DFT results

## tetragonal Pd$_2$YbSi$_2$ [I4/mmm, No. 139], neutral interstitial hydrogen atom (H$_{\mathrm{i}}$), 25-site supercell, all Δμ = 0 relative to the elemental phases
DFT (r2SCAN) results
formation energy: 0.39 eV

## hexagonal Sn$_2$Ga$_3$PdCa$_3$ [P$\bar{6}$2m, No. 189]
DFT-PBEsol results
average volume per atom: 22.2 A^3/atom

## trigonal Bi$_2$NiAu(10$\bar{1}$0) surface [P$\bar{3}$m1, No. 164], thickness t = 11.3 Å
DFT (r2SCAN) results
surface formation energy: 0.55 J/m^2

## monoclinic Cu$_2$AgLa$_8$(110) surface [C2/m, No. 12], thickness t = 9.9 Å
DFT (r2SCAN) results
surface formation energy: 0.89 J/m^2

## orthorhombic Ag$_2$TeS [Cmc2$_1$, No. 36]
vdW-DF3-opt1 results
calculated band gap: 0.00 eV

## orthorhombic TiCrAgS$_4$ [I2$_1$2$_1$2$_1$, No. 24]
PBEsol+U results
largest local magnetic moment (spin contribution): 3.247 μ_B

## tetragonal Sn$_3$Ir$_4$La$_2$Sb [P$\bar{4}$m2, No. 115], neutral interstitial oxygen atom (O$_{\mathrm{i}}$), 30-site supercell, all Δμ = 0 relative to the elemental phases
DFT-PBEsol results
formation energy: -2.20 eV

## cubic Y$_4$Se$_3$S [Pm$\bar{3}$m, No. 221], titanium atom occupying an yttrium lattice site (Ti$_{\mathrm{Y}}$) (next to 6 Se), 1-in-16 replacement
optB88-vdW results
remark: doubtful: the average over energy may be far from the value at the Fermi level itself, and can even change the other way
density of states within about 0.4 eV of the Fermi energy: 0.543 states/eV per atom